Within PET-OMAD-S+D3(BJ) (machine-learned potential), beta-TaNO ((010)-plane biaxial strain: -0.8%) is found to have an E_strained − E_unstrained of 2.129 meV atom⁻¹ and an average in-plane normal stress (+ tensile, − compressive) of -3.801 GPa.

Within PBEsol, InLaSe₂ (space group No. 11) is found to have a bulk modulus of 59 GPa.

Within WC, ZnAgTi₂ (space group No. 139) (remark: doubtful: it includes the strain energy of another functional's geometry) is found to have a formation energy of -0.08 eV atom⁻¹.

Within r²SCAN+rVV10, Sn3S2I2 (space group C2/m) is found to have a lattice constant a of 13.33 angstrom, a unit-cell edge length b of 4.189 angstrom, a lattice parameter c of 8.398 angstrom, a density of 4.840 g/cm3, a mean NN distance of 2.803 angstrom and a β (conventional cell) of 99.39 degrees.

Within r²SCAN+D3(BJ), GeSSe (space group No. 65) is found to have a computed bandgap energy of 1.55 eV.

Cs₄FrHBr₄ (space group No. 87) was studied in r2SCAN, where its average electronic part of the relative permittivity equals 2.526, its isotropically averaged refractive index n(λ → ∞) equals 1.589 and its optical birefringence (extraordinary minus ordinary) equals 0.005.

Within r2SCAN, Sc2InAlN4 (space group R3m) is found to have a density of 5.470 g/cm3, a mean NN distance of 2.193 angstrom, a lattice constant a of 3.140 angstrom, a lattice parameter c of 30.69 angstrom and a mean Al-site bond distance (CN = 6) of 2.127 angstrom.

Ga₂Au₂GdSr (space group No. 164) was studied in MACE-MPA-0 (machine-learned potential), where its formation energy equals -0.74 eV atom⁻¹.

ScTaN2O (space group Fmm2) was studied in r2SCAN (remark: doubtful), where its directionally averaged hole effective mass (harmonic mean) equals 1.249 m0.

KRb₂CsI₄ (space group No. 65) was studied in r2SCAN, where its average electronic part of the relative permittivity equals 2.667 and its isotropically averaged refractive index n(λ → ∞) equals 1.633.

TiGaTa2C4 (space group P2/m) was studied in PBEsol (remark: without LO-TO splitting), where its highest Γ-point phonon frequency equals 721 cm⁻¹.

Within MACE-MPA-0 (machine-learned potential), Al₄P₃As (space group No. 115) ((001)-plane biaxial strain: +1%) is found to have a volume per atom of 21.5 Å³/atom.